Computed values

TM gives ordered PdGe0.2Si0.8 (P4/mmm) (remark: doubtful) a DOS near EF (about ±0.2 eV) of 0.360 states/eV per atom.

v2-sregTM gives AgF (I4/mmm) (on the lattice of HgF) a DOS near EF (about ±0.2 eV) of 0.563 states/eV per atom and an average Fermi velocity of 1.242 10⁵ m/s.

r2SCAN+D3(BJ)-ATM+SOC gives BaMgIn3 (I-4m2) (+1% biaxial strain in the (001) plane) a DOS near EF (about ±0.2 eV) of 0.321 states/eV per atom, an energy difference ΔE with respect to the unstrained lattice of 1.529 meV atom⁻¹ and a direction-averaged in-plane stress σip (positive for tension) of 0.766 GPa.

DFT-HSE06 predicts that HfZrPt2Ga4 (Amm2) has a DOS near EF (about ±0.2 eV) of 0.272 states/eV per atom.

DFT-r2SCAN predicts that Al5N2As3 (R3m) (at 3 GPa) has a DOS near EF (about ±0.2 eV) of 0.041 states/eV per atom.

SCAN predicts that MgScZr2 (Pmm2) has a DOS near EF (about ±0.2 eV) of 0.929 states/eV per atom and an average Fermi velocity of 2.416 10⁵ m/s.

DFT-HSE06 predicts that ordered Hf0.5Ti0.5Ag (P4mm) has a DOS near EF (about ±0.2 eV) of 0.461 states/eV per atom and an average Fermi velocity of 4.915 10⁵ m/s.

rSCAN gives TiRuNiAl (P4mm) a DOS near EF (about ±0.2 eV) of 0.336 states/eV per atom and an average Fermi velocity of 4.077 10⁵ m/s.

DFT-r2SCAN predicts that Ti2VSn (Ama2) has a DOS near EF (about ±0.2 eV) of 1.486 states/eV per atom.

rev-vdW-DF2 predicts that HfMoS3Te (P3m1) has a DOS near EF (about ±0.2 eV) of 0.680 states/eV per atom, a G_VRH of 13.91 GPa, a polycrystalline Young's modulus (Hill) of 37.91 GPa, an elastic stiffness constant C11 of 92.01 GPa, an elastic stiffness constant C12 of 70.45 GPa and an elastic stiffness constant C13 of 15.97 GPa.

DFT-HSE06 predicts that Ti3Pd2 (I4/mmm) has a DOS near EF (about ±0.2 eV) of 0.759 states/eV per atom.

DFT-HSE06 gives cubic Nb3Sn (-1.6% uniaxial strain along [001]) a DOS near EF (about ±0.2 eV) of 0.928 states/eV per atom.